formula	space group	functional	remark	theoretical band gap [eV]	experimental value
tetragonal BaMoO4	-	HSE06	-	5.59	optical gap 4.3 eV (scheelite, powder, solid-state synthesis at 900 C, crystallite size 154 nm, UV-Vis absorption)
Cs2 Ir1 O6 Rb1	Fm-3m, #225	r2SCAN	-	0.75	-
F6 O1 Zn4	P6_3mc, #186	HSE06	-	4.43	-
Ba1 Mn2 O8 V2	R-3, #148	HSE06	-	3.48	-
As1 K3 Mg2 O6	C2/m, #12	r2SCAN	-	3.79	-
B2 H8 Rb1 Tl1	R-3m, #166	HSE06	-	5.57	-
Cu1 Mn1 Te3 Y1	Cmcm, #63	HSE06	-	0.78	-
Ba3In2Sn3	Cmcm	HSE06	-	0.00	-
Ba1 In1 La1 Se4	P2_1/m, #11	HSE06	-	1.94	-
YbTaH7	P21/m	r2SCAN	-	0.00	-
O6 Pd1 Po1 Rb2	P-3m1, #164	r2SCAN	-	2.07	-
Au8 Sn1 Zn2	C2/m, #12	HSE06	-	0.00	-
La3Mo2O10	P1	HSE06	-	1.50	-
B6 Ba8 N12 Sr1	Pm-3m, #221	HSE06	-	3.21	-
Nd(HCO2)3	R3m	r2SCAN	4f levels left out	4.73	-
Ba1 Cs2 Se4 U1	P2/m, #10	HSE06	-	2.25	-
Ru5GeSi4	P4/mmm	r2SCAN	-	0.00	-
LiAg(BF4)2	P-3m1	HSE06	-	6.28	-
Ca2 In3 Mg1 Zn4	P-4m2, #115	r2SCAN	-	0.00	-
Ce1 Cs2 S6 Sc2	C2/m, #12	HSE06	-	2.45	-
Sr4PbTe5	I4/mmm	r2SCAN+rVV10	-	1.69	-
Mg2 Sb2 Sr1	P-3m1, #164	GW (G₀W₀@r2SCAN)	-	1.95	-
La4Bi2AsTe	P2/m	r2SCAN+rVV10	-	0.00	-
Sr4GeTeBr2	P2/m	HSE06	-	0.53	-